First-principles data

crystal & symmetry & system & functional & electronic density of states near the Fermi level (within about 0.2 eV) [states/eV per atom] \\
\hline
TiW2NbO8 & Cmm2 & (010) surface, 10.3 Å film & GGA-PBEsol & 0.477 \\
Ni2AuZn & Pmmn & (100)-oriented surface, 4.2 Å film & GGA-PBEsol & 1.460 \\